First-principles data

substitutional B on a threefold-coordinated Ge site with three Ge neighbors near the GeO2/Ge(001) interface, d_int = 0.8 Å (in Ge, from interface #1); TASK (remark: one site in one model; one charge is only metastable; the same calculation in HSE06 missed its lab check); transition level above valence band of Ge (-1/-2) 1.05 eV